First-principles data

| formula | symmetry | functional | E_form [eV atom⁻¹] |
|---|---|---|---|
| SnTi2N | R-3m | RPA@r2SCAN | -1.05 |